DFT results

MACE-MPA-0 (machine-learned potential) gives AgAu2Co (#25) (+1% equibiaxial strain in (001)) an energy difference ΔE with respect to the unstrained lattice of 1.491 meV atom⁻¹ and a mean in-plane normal stress in the tension-positive convention of 1.446 GPa.

DFT (PBEsol) gives Fe3Ga2Mn3 (#12) (+2.4% (010) biaxial strain, out-of-plane dimension fixed) (remark: doubtful) an energy difference ΔE with respect to the unstrained lattice of 15.28 meV atom⁻¹.

DFT (PBEsol) predicts that Ag2NbO6Ta (#146) (+1.6% equibiaxial strain in (11-20)) has an energy difference ΔE with respect to the unstrained lattice of 4.024 meV atom⁻¹ and a mean in-plane normal stress in the tension-positive convention of 3.321 GPa.

DFT (PBEsol) predicts that ordered Si0.5Ge0.5 (#11) (-2% equibiaxial strain in (001)) has an energy difference ΔE with respect to the unstrained lattice of 10.06 meV atom⁻¹ and a mean in-plane normal stress in the tension-positive convention of -3.856 GPa.